Calculated properties

compound; symmetry; system; method; remark; result
Pt₂TiTa₂Se₁₀; #1; -; r²SCAN+D3(BJ); -; electronic DOS in a window of about ±0.4 eV centered on the Fermi energy 0.313 states/eV per atom
ullmannite-type IrSbS(001) slab; -; 6.0 Å thick layer; HSE06; -; CBM depth below vacuum 4.29 eV
InPd₁₄Sb; #123; neutral point defect In(Pd) (site 4 of 5), 32 atoms per supercell, pure elements as reference; PBEsol; -; defect formation enthalpy ΔHf -1.84 eV
BiLa₂SbTe₂; #115; point defect W(Bi), substitution level 1/4; r2SCAN; doubtful: the moment doesn't fit the electron count, so bands are partly filled on this k-mesh; "cell spin magnetic moment 4.556 μB; highest spin magnetic moment among all atomic sites 2.884 μB"
InLiRb₂F₆; #225; -; PBEsol+D3(BJ); -; "calculated max. energy gap near EF 5.397 eV; calculated highest occupied to lowest unoccupied eigenvalue gap 5.397 eV"
AlIn₇As₃Sb₅; #156; neutral point defect Alᵢ, 48 atoms per supercell, pure elements as reference; r2SCAN; doubtful; defect formation enthalpy ΔHf 1.99 eV
Y2PtCu4Ga3; P-4m2; neutral Pt-on-Ga antisite (5-fold site), 30-atom cell, from the pure elements; HSE06; doubtful: it includes the strain energy of another functional's geometry; defect formation enthalpy ΔHf -0.36 eV
orthorhombic RuB₂; -; point defect S(B), substitution level 1/16; PBEsol; -; energy of substitution 2.79 eV
Ni6SnSe2; Cm; In substituting for Sn, 1 in 4; SOGGA; doubtful: it includes the strain energy of another functional's geometry; energy of substitution 0.50 eV
Mg3Rh2Zn4; C2/m; (100) surface, 8.3 Å film; r2SCAN; -; surface formation energy 1.49 J/m2
Ni₄Pd₄Pt(110) slab; #139; 11.3 Å thick layer; PBEsol; -; "electronic DOS in a window of about ±0.2 eV centered on the Fermi energy 1.558 states/eV per atom; DOS spin polarization near EF -67.15 %; highest spin magnetic moment among all atomic sites 0.875 μB"
KHClI; #6; neutral point defect Oᵢ, 32-atom simulation cell; CAM-B3LYP; -; "calculated max. energy gap near EF 7.252 eV; calculated highest occupied to lowest unoccupied eigenvalue gap 7.252 eV"